DFT results

| formula | theory | remark | energy of the segregated solute minus that at its most stable site in bulk Ru [eV] |
|---|---|---|---|
| Zr diffusion along the (10-11)[1-210] symmetric tilt grain boundary in hcp Ru | RPBE | the same calculation in r2SCAN missed its lab check | -0.55 |